When the reaction [C6H6N]* + InMe3 → Me* + [C6H6N]InMe2 (InMe3 = trimethylindium) at a full inhibitor layer of aniline (bound by aniline + OH* → C6H6N* + H2O; 4.2 per nm²) on a-HfO$_2$ with an OH site density of 6.7 sites/nm² (1.19 nm² cell) is calculated with optB88-vdW//r²SCAN+rVV10 (remark: not checked against measurements; one patch of a glass that a learned potential made), the transition-state energy referenced to the reactants at infinite separation is 0.99 eV, the reaction barrier from the adsorbed state is 1.73 eV, the ΔE$_r$ for forming the adsorbed products from the non-interacting reactants is -0.21 eV and the reaction energy including product desorption, relative to the separated reactants is 0.91 eV.
When the reaction O-H* + Ru(EtCp)2 → O-Ru(EtCp)* + EtCpH (Ru(EtCp)2 = bis(ethylcyclopentadienyl)ruthenium) at a full inhibitor layer of (3-aminopropyl)triethoxysilane (bound by APTES + H* → SiC7H18NO2* + C2H6O; 0.7 per nm²) on amorphous SiO$_2$ with a methylated surface, used as a model of SiOCH, having 2.8 Si-CH$_3$ and 1.4 OH per square nanometer (1.45 nm² cell, gas at 10 Pa) is calculated with transition-state theory on rev-vdW-DF2//r²SCAN+rVV10 (remark: not checked against measurements; one patch of a glass that a learned potential made; the slab may have a lower form; with estimated vibrations), the base-10 logarithm of the unimolecular rate constant from the adsorbed state in s⁻¹ at 250 °C is -11.8.